When VPt2S6 (space group P-3m1) is calculated with rev-vdW-DF2, the total magnetic moment per atom is 0.12 μB per atom.
When AsBOV (space group P4/nmm, #129) is calculated with MS2, the total magnetic moment per atom is 0.66 μB per atom.
When Fe2AgGa3 (space group P4/mmm) (spins alternating (100) planes) is calculated with EV93, the total magnetic moment per atom is 0.00 μB per atom.
When GeNi7 (space group P-6m2, #187) is calculated with PBEsol+SOC, the total magnetic moment per atom is 0.29 μB per atom.
When Mn2Sn (space group P-62m, #189) (spins alternating (0001) planes) is calculated with vdW-DF-cx, the total magnetic moment per atom is 0.06 μB per atom. Measurements on Mn2Sn (P63/mmc) find a saturation moment per atom of 0.9 μB.
When CoFe2Mn (space group P4/mmm, #123) is calculated with MS0, the total magnetic moment per atom is 1.83 μB per atom.
When NaPuCO5 (space group P63/mmc) (+3.6% biaxial strain in the (11-20) plane, other dimensions held) is calculated with PBE0, the total magnetic moment per atom is 0.38 μB per atom.
When K4NiO4 (space group C2/m, #12) (spins ferromagnetic) is calculated with HSE06 hybrid DFT, the total magnetic moment per atom is 0.22 μB per atom.
We ran DFT (PBEsol) on Fe5Mn4Zr (space group P4/mmm, #123) (at 6 GPa) and found that its total magnetic moment per atom is 0.97 μB per atom.
When Fe2In3 (space group P-3m1, #164) (+2% biaxial strain in the (0001) plane, other dimensions held) is calculated with AM05, the total magnetic moment per atom is 0.88 μB per atom.
We ran r2SCAN meta-GGA on MnNi6Cd (space group P-6m2) and found that its total magnetic moment per atom is 0.90 μB per atom.
We ran r2SCAN meta-GGA on CrPd2Zn6 (space group C2/m, #12) and found that its total magnetic moment per atom is 0.45 μB per atom.
We ran r2SCAN meta-GGA on Fe6GaCd (space group P4/mmm) (on the lattice of Fe6GaIn) and found that its total magnetic moment per atom is 1.93 μB per atom.
When Cu5NiPt4 (space group P4/mmm, #123) (on the lattice of Pt4AuCu5) is calculated with OFR2, the total magnetic moment per atom is 0.06 μB per atom.
We ran HSE06 hybrid DFT on FeO6RuSr (space group P-31c, #163) and found that its total magnetic moment per atom is 0.67 μB per atom.
When Co2Fe5Ni (space group Cmm2, #35) (+1% uniaxial strain along [100]) is calculated with r2SCAN meta-GGA, the total magnetic moment per atom is 2.21 μB per atom.
We ran SOGGA on KLa2MnO5 (space group Immm) (spins parallel) and found that its total magnetic moment per atom is 0.44 μB per atom.
We ran DFT (PBEsol) on MnWN2 (space group P63/mmc) and found that its total magnetic moment per atom is 0.62 μB per atom.
We ran HSE06 hybrid DFT on Rb2MoF6 (space group P-3m1) (on the lattice of Cs2MoF6) and found that its total magnetic moment per atom is 0.22 μB per atom.
We ran DFT (PBEsol) on MnPd8 (space group I4/mmm, #139) (spins alternating (101) planes) and found that its total magnetic moment per atom is 0.00 μB per atom.
When DyCu2Si2 (space group I4/mmm) (+1% uniaxial strain along [001]) is calculated with DFT (PBEsol), the total magnetic moment per atom is 0.94 μB per atom.
We ran BEEF-vdW on F4Tl2V (space group I4/mmm, #139) (-3% biaxial strain in the (110) plane) and found that its total magnetic moment per atom is 0.43 μB per atom.
When Al3Co3Li3Nb2Ta (space group Imm2, #44) (Imm2 order with 33% unlike pairs) is calculated with r2SCAN meta-GGA, the total magnetic moment per atom is 0.01 μB per atom.
We ran DFT-LDA on HfTiRhCu3 (space group P4mm) and found that its total magnetic moment per atom is 0.00 μB per atom.